An ordered monolayer of the phosphonic acid C12H27O3P (R-PO(OH)2 → RPO3* + H2, R = dodecyl) on Cu(100) (clean surface) (surface density 5.26 molecules per nm², 2 in each cell) was studied in BEEF-vdW on rev-vdW-DF2 geometries (remark: not checked against measurements), where its reaction energy per molecule (from the uncoated surface and the gas, negative if favourable) equals -0.34 eV and its work function of the uncoated surface equals 4.73 eV.
Within DD-RSH-CAM, interstitial Al in zinc-blende BP in F-43m (remark: this charge state isn't settled) is found to have a distance from the Al atom to its nearest neighbour, B (charge 0) of 1.99 Å.
An Al-for-Zn substitution adjacent to a N-for-O substitution in monoclinic InGaZnO4 in P2/m (ordered cation distribution, stable (not metastable) configuration for each charge state) was studied in HSE06 (remark: not checked against measurements), where its relaxation volume (charge +1, Fermi level at the valence band top) equals -0.5 Å³ and its relaxation volume (charge +1, Fermi level at the conduction band bottom) equals 3.1 Å³.
Within r²SCAN+rVV10, a surface Si atom (bonded to 4 N, and to N of the adsorbate; 1.7 Å below the adsorbate-free surface's top heavy atom) beside intact adsorbed N2H4 on a-Si3N4 surface at coverages of 4.3 nm⁻² for NH2 and 4.3 nm⁻² for NH (adsorbed at a surface density of 0.86 × 10¹⁴ per cm²) (remark: one small patch, and a learned potential made the glass; the surface is metastable, as it has a lower form) is found to have a shortest bond length Si-N of 1.75 Å, a longest bond length Si-N of 1.84 Å and a bond length Si-N (to the adsorbate) of 2.05 Å.
Within r²SCAN+rVV10//rev-vdW-DF2, Al(acac)(CH3) adsorbed on Mo(111) (acac: acetylacetonate) (remark: the same calculation in rev-vdW-DF2 missed its lab check) is found to have a formation energy (against Al(s), CH4(g), H2O(g) and H2(g)) of 1.08 eV.
a free-standing (111) slab of polar orthorhombic (Pca21) HfO2 with 5 cation layers (polar c axis, coverage of 4 H2O per 45 Å² on each face) was studied in one-shot HSE06 on r²SCAN+rVV10 orbitals and geometries (remark: not checked against measurements; includes the effect of the field from its faces' net charge), where its excess energy per surface area (mean of both faces, relative to the crystal and free H2O at 0 K) equals -0.087 J/m² and its energy relative to the bulk monoclinic (P21/c) phase and free H2O at 0 K equals 47.5 meV per cation.
Within HSE06, a Ga antisite on the N site in GaN (spin magnetic moments of 1 and 2 μB in charge states +3 and +2, respectively, metastable in charge state +2) (remark: one charge is never the lowest (negative U); such values missed their lab check) is found to have a relaxation energy (charge +3, from the geometry of charge +2) of 0.84 eV and a relaxation energy (charge +2, from the geometry of charge +3) of 1.42 eV.
Within r²SCAN ΔSCF on r²SCAN+rVV10 geometries, a Cl atom (bonded to Mo) of intact adsorbed MoO2Cl2 on bare W(110) (coverage 0.88 per nm²) (remark: its lab check passed, but had no case like this; partly dissociated, with a bond stretched by over 18%; at best metastable, as a reacted form is lower) is found to have a core-level Cl 2p3/2 binding energy (from the Fermi level, calibrated to one measured line) of 197.81 eV.
Within r²SCAN+rVV10, the etch reaction ZnCl2(s) + HNMe2(g) → ZnCl(NMe2)(g) + HCl(g) of solid ZnCl2 in Pna21 is found to have an overall reaction energy per atom removed of 2.88 eV.
An O atom (bonded to 3 In and 1 Zn; 3.83 Å from the defect) at interstitial H (charge +1; as a hydroxyl; nearest metals Zn at 2.2 Å, Zn at 2.3 Å, Zn at 2.4 Å, In at 2.8 Å and In at 2.9 Å) in amorphous In-Ga-Zn oxide (In:Ga:Zn = 5:1:6) was studied in LAK on r²SCAN geometries (remark: such values missed their lab check; a learned potential made the glass), where its quadrupole coupling C_Q of ¹⁷O equals 1.82 MHz.
Within PBEsol, a superlattice of alternating rutile TiO2 and HfO2 layers in the (100) orientation (2 and 1 cation planes in turn, stress-free, space group Pnn2, the ideal rutile cell's axes) (remark: the same calculation in r2SCAN+rVV10 missed its lab check; the rutile cell can't hold a distortion that may lower it; the cell is polar, so this may be a frozen ferroelectric's response; undoped rutile TiO2 comes out much too soft) is found to have a soft-mode frequency along a of 177 cm-1, a soft-mode frequency along b of 158 cm-1, a soft-mode frequency along c of 248 cm-1, a soft-mode share of the ionic permittivity along a of 0.51, a soft-mode share of the ionic permittivity along b of 0.22 and a soft-mode share of the ionic permittivity along c of 0.57.
A Hf-for-C substitution in β-SiC (neutral, off-site Hf, vacancy–interstitial-like, defect concentration 1×10²⁰ cm⁻³) was studied in HSE06 (partly with r²SCAN force constants) + T-matrix and Boltzmann transport (remark: the same calculation in r2SCAN missed its lab check; from a small supercell, whose images affect the defect strongly), where its mean phonon-defect scattering rate (2 THz) equals 6.8 ns⁻¹, its mean phonon-defect scattering rate (3 THz) equals 550 ns⁻¹, its mean phonon-defect scattering rate (4 THz) equals 190 ns⁻¹, its mean phonon-defect scattering rate (6 THz) equals 120 ns⁻¹, its mean phonon-defect scattering rate (8 THz) equals 250 ns⁻¹ and its mean phonon-defect scattering rate (12 THz) equals 190 ns⁻¹.
Within r²SCAN+rVV10, anatase TiO2 with 3 Si for Ti in 8 formula units (one quasi-random cell, stress-free, space group P2) (remark: not checked against measurements) is found to have a share of O in the valence band edge of 0.98 and a share of Ti in the conduction band edge of 0.98.
Within PBEsol + transition-state theory with r²SCAN vibrations, a Si interstitial in orthorhombic TiSi2 in Cmcm (remark: the same calculation in r2SCAN missed its lab check on diffusion in compounds) is found to have a log10 of the defect's own diffusion coefficient in cm²/s at 300 °C (along b) of -13.0.
Within r²SCAN+rVV10, one Cu atom on free-standing pristine monolayer 1T-SnS2 (where it lands) is found to have a net spin moment of 1 μB.
Within RPBE + dilute-defect thermodynamics, W_Si–Si_i complex in tetragonal W5Si3 in I4/mcm (lowest-energy configuration found) (remark: not checked against measurements) is found to have an effective (Arrhenius) formation energy at 300 °C (stoichiometric crystal) of 4.97 eV, an effective (Arrhenius) formation energy at 300 °C (0.2 at.% excess Si) of 5.32 eV and an effective (Arrhenius) formation energy at 300 °C (0.2 at.% excess W) of 4.83 eV.